First-principles data

[ωB97X-D3(BJ)] gaseous HfEt⁻, triplet, anion of: ethylhafnium (remark: more diffuse functions might bind the anion more; the ion is at best metastable): zero-point energy = 1.668 eV, lowest harmonic wavenumber ν̃_min = 86 1/cm, highest vibrational frequency in the harmonic approximation = 3082 1/cm
[ωB97X-D3(BJ)] gaseous c-C5HF7, name: 1,3,3,4,4,5,5-heptafluorocyclopentene: zero-point energy = 1.701 eV
[ωB97X-D3(BJ)] gaseous RuH(CO)2⁺, singlet, cation of: dicarbonylhydridoruthenium: zero-point energy = 0.704 eV, lowest harmonic wavenumber ν̃_min = 113 1/cm, highest vibrational frequency in the harmonic approximation = 2310 1/cm
[ωB97X-D3(BJ)] gaseous ZnCl(acac), name: (acetylacetonato)chlorozinc: zero-point energy = 3.124 eV
[ωB97X-D3(BJ)] gaseous Hf(NMe2)3(OMe), name: tris(dimethylamido)(methoxo)hafnium: zero-point energy = 7.791 eV
[ωB97X-D3(BJ)] gaseous Sb(OEt)2, name: diethoxoantimony: zero-point energy = 3.835 eV
[ωB97X-D3(BJ)] gaseous RuBr⁺, quintet, cation of: ruthenium monobromide: zero-point energy = 0.021 eV, harmonic vibrational wavenumber = 341 1/cm
[ωB97X-D3(BJ)] gaseous ZnEt2(SMe2)⁻, doublet, in loosely held pieces, anion of: (dimethyl sulfide)diethylzinc (remark: more diffuse functions might bind the anion more; the ion is at best metastable): zero-point energy = 5.565 eV
[ωB97X-D3(BJ)] gaseous Co(PF3)2⁻, singlet, anion of: bis(trifluorophosphine)cobalt (remark: a ground state's spin is unsure): zero-point energy = 0.536 eV
[ωB97X-D3(BJ)] gaseous IrCp(CNMe), name: (cyclopentadienyl)(methyl isocyanide)iridium (remark: a ground state's spin is unsure): zero-point energy = 3.590 eV
[ωB97X-D3(BJ)] gaseous WO(OMe)2⁻, doublet, anion of: dimethoxooxotungsten: zero-point energy = 2.303 eV
[ωB97X-D3(BJ)] gaseous RuCl2(CO)2⁺, doublet, cation of: dicarbonyldichlororuthenium (remark: a ground state's spin is unsure): zero-point energy = 0.540 eV, lowest harmonic wavenumber ν̃_min = 59 1/cm, highest vibrational frequency in the harmonic approximation = 2305 1/cm
[ωB97X-D3(BJ)] gaseous SiHMe2Cl, name: chlorodimethylsilane: zero-point energy = 2.303 eV
[ωB97X-D3(BJ)] gaseous IrCp(N2), name: (cyclopentadienyl)(dinitrogen)iridium: zero-point energy = 2.520 eV